[HSE06 hybrid DFT] willemite-II Si3N4, C_{N}, 1 in 16: theoretical gap between filled and empty levels = 2.424 eV, net spin moment of the cell = 1 μB, largest spin moment on one atom = 0.379 μB
[DFT (PBE)] TlAlPAs (space group P3m1), neutral Tl vacancy, 36-atom cell: theoretical gap between filled and empty levels = 0.000 eV
[HSE06@PBE] CsI3 (space group #62): theoretical gap between filled and empty levels = 2.714 eV
[revPBE+D3(BJ)] Ga2In2As3Sb (space group #6), Cd_{In} (next to 3 As and 1 Sb), 1 in 8: theoretical gap between filled and empty levels = 0.000 eV
[PBEsol+D3(BJ)] Sb6SeTe8 (space group #8), Se_{Sb}× (site 2 of 4), 30-atom cell: theoretical gap between filled and empty levels = 0.000 eV
[DFT (PBEsol)] Ge3Sn3N8 (space group R-3m), Bi substituting for Sn, 1 in 6: theoretical gap between filled and empty levels = 0.000 eV
[DFT (PBE)] CrVO4-type VFeO4 (remark: not the ground state): theoretical gap between filled and empty levels = 0.000 eV
[GFN1-xTB (tight binding)] Ge-III, H_{i}×, 24-atom cell: theoretical gap between filled and empty levels = 0.000 eV
[r2SCAN meta-GGA] Ga3P2Bi (space group #119): theoretical gap between filled and empty levels = 0.000 eV
[DFT (PBEsol)] Ga3AlSb4 (space group R3m), Pb substituting for Al, 1 in 4: theoretical gap between filled and empty levels = 0.000 eV
[DFT (PBE)] KAg3Se2 (space group C2/m), neutral Ag vacancy (next to 6 Ag and 3 Se), 36-atom cell: theoretical gap between filled and empty levels = 0.000 eV
[DFT (PBEsol)] ZnNaAs (space group #129), Zn_{i}×, 24-atom cell: theoretical gap between filled and empty levels = 0.000 eV
[HSE06@PBE] WSSe, neutral W vacancy in a sheet, 36-atom cell: theoretical gap between filled and empty levels = 0.780 eV
[DFT-LDA] ZrTiS4 (space group P-3m1), Nb substituting for Zr, 1 in 4: theoretical gap between filled and empty levels = 0.000 eV
[DFT (PBEsol)] inverse spinel Cd2SnO4 (space group Imma), P substituting for O (next to 3 Cd and 1 Sn), 1 in 16: theoretical gap between filled and empty levels = 0.000 eV
[PBE+D3] GaIn3Se2S2 (space group #156), under +1.5% of biaxial strain in the (0001) plane: theoretical gap between filled and empty levels = 0.180 eV